r2SCAN run on Sr23NaB8N24 (P4/mmm) finished: shear modulus = 20 GPa, Young's modulus = 54 GPa
r2SCAN run on YPt (P63/mmc) finished: shear modulus = 39 GPa, Young's modulus = 103 GPa
r2SCAN run on GdHf6NbO16 (P1) finished: volume = 12 Å³/atom
r2SCAN run on β-Ca3N2 finished: volume = 18 Å³/atom